Calculated properties

Calculations on Sc5S7 in C2/m with r2SCAN+D3(BJ)-ATM yield a density of states within about 0.4 eV of the Fermi level of 0.236 states/eV per atom.
With hybrid DFT (HSE06), we obtain for MgWRh6 in P4/mmm a density of states within about 0.4 eV of the Fermi level of 0.517 states/eV per atom.
With HSE12, we obtain for Au replacing Ni (AuNi) (next to 6 Al and 6 Ni) in Ni5Al3 in Cmmm (sublattice concentration 1/20) a density of states within about 0.4 eV of the Fermi level of 0.278 states/eV per atom.
Calculations on Ru substituting for Fe (site 5 of 5) in Fe5Co7 in P3m1 (6.67% Ru) with GAM yield a density of states within about 0.4 eV of the Fermi level of 1.121 states/eV per atom, a spin polarisation near the Fermi level of -67.59 %, a net spin moment of the cell of 72.37 μB and a largest spin moment on one atom of 2.667 μB.
With hybrid DFT (HSE06), we obtain for Ir2ZnAl in P4/mmm a density of states within about 0.4 eV of the Fermi level of 0.188 states/eV per atom.
Calculations on Ag substituting for Cu in quadruple perovskite SrFe4Cu3O12 in Im-3 (1 in 6) with DFT (r2SCAN) (remark: doubtful) yield a density of states within about 0.4 eV of the Fermi level of 0.249 states/eV per atom, a spin polarisation near the Fermi level of 10.13 %, a net spin moment of the cell of 27.07 μB and a largest spin moment on one atom of 3.314 μB.
Calculations on Al replacing Sn (AlSn) in TiSnS4 in Pnc2 (sublattice concentration 1/4) with GAM yield a density of states within about 0.4 eV of the Fermi level of 0.390 states/eV per atom.
With vdW-DF2, we obtain for a neutral Sn vacancy (VSn) in BaAu2AlSn in P4/nmm (30 atoms/cell) a density of states within about 0.4 eV of the Fermi level of 0.499 states/eV per atom.
With AM05, we obtain for Sr3Pt4Al4 in I-42m a density of states within about 0.4 eV of the Fermi level of 0.441 states/eV per atom.
With GFN1-xTB (tight binding), we obtain for a neutral Si vacancy (site 2 of 3) in Ge3Si3C2 in Pmm2 (32-atom cell) a density of states within about 0.4 eV of the Fermi level of 0.191 states/eV per atom.
Calculations on a neutral Ta vacancy (VTa) in CaTaPd6 in P4/mmm (32 atoms/cell) with DFT (PBEsol) (remark: doubtful) yield a density of states within about 0.4 eV of the Fermi level of 0.719 states/eV per atom.
Calculations on a neutral native La interstitial (La_i) in La4PdAg3 in Pmm2 (32 atoms/cell) with v2-sregTM yield a density of states within about 0.4 eV of the Fermi level of 1.007 states/eV per atom.
With LAK, we obtain for a neutral Hf-on-Mg antisite defect (HfMg) in MgHfPd2 in P63/mmc (32 atoms/cell) a density of states within about 0.4 eV of the Fermi level of 0.567 states/eV per atom.
Calculations on Zn substituting for V in MgV2O4 in I41/amd (1 in 8) with DFT (r2SCAN) yield a density of states within about 0.4 eV of the Fermi level of 0.409 states/eV per atom, a spin polarisation near the Fermi level of 7.12 %, a net spin moment of the cell of 1.265 μB and a largest spin moment on one atom of 1.576 μB.
Calculations on Au substituting for Zn in LaZnC in C2/m (1 in 8) with r2SCAN+SOC yield a density of states within about 0.4 eV of the Fermi level of 0.660 states/eV per atom.
With DFT-LDA, we obtain for La replacing Ba (LaBa) in BaYB12 in Fm-3m (sublattice concentration 1/4) a density of states within about 0.4 eV of the Fermi level of 0.097 states/eV per atom.